According to DFT-r2SCAN, Zr5Ga2C3 (R-3m) has a V/N of 16.2 A^3/atom.
At the DFT-HSE06 level, Ho on the Cu site in orthorhombic HoCuS$_2$ (Pnma, No. 62) (remark: 4f levels left out) shows a transition level ε(+2/+1) measured from the VBM of 2.00 eV, a transition level ε(+2/+1) measured down from the CBM of 0.63 eV, a transition level ε(+1/0) measured from the VBM of 2.25 eV, a transition level ε(+1/0) measured down from the CBM of 0.38 eV, a transition level ε(0/-1) measured from the VBM of 2.55 eV and a transition level ε(0/-1) measured down from the CBM of 0.08 eV.
According to DFT-HSE06, a nearest-neighbor Ge_C–N_C pair in C (carbon) (Fd-3m) has a magnetic moment (q = +1) of 0 μB, a magnetic moment (q = 0) of 1 μB and a magnetic moment (q = -1) of 0 μB.
At the DFT-r2SCAN level, the (114) surface of Mn3Al5 (I4/mmm) (ending in Mn3Al5 over Mn3Al5) shows a surface energy per unit area of 1.32 J/m2.